Simulation summary

r2SCAN+rVV10 with HSE06 band edges gives an Ir(111) coating on zircon-structured ZrSiO4(101) a Schottky barrier to the conduction band of 3.68 eV.
r2SCAN+rVV10 with HSE06 band edges gives a Rh(001) coating on wurtzite-structured BeO(10−10) a Schottky barrier to the conduction band of 5.58 eV.